Calculated properties

[r2SCAN with HSE06's shift] amorphous Si74Al18Y8 oxide (remark: a learned potential made the glass): computed Tauc gap = 6.610 eV, n at 633 nm = 1.532
[r2SCAN with HSE06's shift] amorphous Ta85Ti15 oxide (remark: a learned potential made the glass): computed Tauc gap = 4.438 eV, n at 633 nm = 2.162
[r2SCAN with HSE06's shift] amorphous ZrO₂–Ta₂O₅ (83.7 mol% ZrO₂, 16.3 mol% Ta₂O₅) (remark: a learned potential made the glass): computed Tauc gap = 4.791 eV, n at 633 nm = 2.177
[r2SCAN with HSE06's shift] amorphous Te₆₈Se₁₆Ge₁₁Si₅ (remark: a learned potential made the glass; this method failed a lab check: Tauc gap, between like materials): computed Tauc gap = 0.731 eV
[r2SCAN with HSE06's shift] amorphous TiO₂–La₂O₃–GeO₂–Ta₂O₅ (61.3 mol% TiO₂, 17.2 mol% La₂O₃, 16 mol% GeO₂, 5.5 mol% Ta₂O₅) (remark: a learned potential made the glass): computed Tauc gap = 4.367 eV, n at 633 nm = 2.142
[r2SCAN with HSE06's shift] amorphous Si76Te24 oxide (remark: a learned potential made the glass): computed Tauc gap = 4.138 eV, n at 633 nm = 1.625
[r2SCAN with HSE06's shift] amorphous Si32Te68 (remark: a learned potential made the glass; this method failed a lab check: Tauc gap, between like materials): computed Tauc gap = 1.194 eV
[r2SCAN with HSE06's shift] amorphous Si₀.₅₂Mg₀.₃₁B₀.₁₇O₁.₁₁N₀.₃₃ (remark: a learned potential made the glass): computed Tauc gap = 5.467 eV, n at 633 nm = 1.637
[r2SCAN with HSE06's shift] amorphous Si₀.₅₇Sr₀.₃₅Al₀.₀₈O₀.₈₇N₀.₄₉ (remark: a learned potential made the glass): computed Tauc gap = 4.836 eV, n at 633 nm = 1.763
[r2SCAN with HSE06's shift] amorphous Ta₂O₅–TiO₂–Nb₂O₅–SiO₂ (39 mol% Ta₂O₅, 41.2 mol% TiO₂, 8.1 mol% Nb₂O₅, 11.8 mol% SiO₂) (remark: a learned potential made the glass): computed Tauc gap = 4.241 eV, n at 633 nm = 2.143
[r2SCAN with HSE06's shift] amorphous Si₀.₇₈Zr₀.₂₂O₀.₅₆N₀.₉₆ (remark: a learned potential made the glass): computed Tauc gap = 3.508 eV, n at 633 nm = 2.067
[r2SCAN with HSE06's shift] amorphous Hf58Ta33Zr9 oxide (remark: a learned potential made the glass): computed Tauc gap = 4.841 eV, n at 633 nm = 2.124
[r2SCAN with HSE06's shift] amorphous Se₇₀Ge₂₁As₉ (remark: a learned potential made the glass; this method failed a lab check: Tauc gap, between like materials): computed Tauc gap = 1.804 eV
[r2SCAN with HSE06's shift] amorphous Ta₂O₅–Ga₂O₃–GeO₂ (59.1 mol% Ta₂O₅, 14.8 mol% Ga₂O₃, 26.1 mol% GeO₂) (remark: a learned potential made the glass): computed Tauc gap = 4.730 eV, n at 633 nm = 1.994
[r2SCAN with HSE06's shift] amorphous Ta36Ti28Si23Nb13 oxide (remark: a learned potential made the glass): computed Tauc gap = 4.511 eV, n at 633 nm = 2.015
[r2SCAN with HSE06's shift] amorphous SiO₂–GeO₂–Y₂O₃–B₂O₃ (64.4 mol% SiO₂, 22.6 mol% GeO₂, 7.3 mol% Y₂O₃, 5.6 mol% B₂O₃) (remark: a learned potential made the glass): computed Tauc gap = 6.129 eV, n at 633 nm = 1.576